Computed values

We ran DFT-HSE06 on AgZn2InS4 (I-4) and found that its formation energy from the elements is -0.8 eV/atom.

We ran r²SCAN with independent particles and HSE06's gap, at 589 nm on Ga3BN4 (Cm) and found that its birefringence Δn at 589 nm for a photon energy below the direct gap is 0.042 and its sub-direct-gap refractive index n(589 nm) is 2.28.